DFT results

Crystal; Space group; System; experiment; Method; Result
NaCl-type barium sulfide; -; +1.6% isotropic strain within the (111) plane; unstrained BaS (Fm-3m): refractive index = 2.15 (at 589 nm); G0W0+BSE; refractive index at 589 nm with excitons 2.245
Ir3Cu2; R-3m; -; -; DFT-PBEsol; volume 13.2 Å³ per atom